Simulation summary

Crystal, Symmetry, System, Method, Result
Mo3S4Te2, Cm, "2D slab, number of layers: 2", PBE+D3(BJ), mean distance to the nearest neighbour 2.469 Å; height between the outermost atoms 9.919 Å; mean spacing of the layers 6.382 Å
pyrite-type germania(0 0 1) slab, -, 9.5 Å thin film, PBE, ionization potential 7.53 eV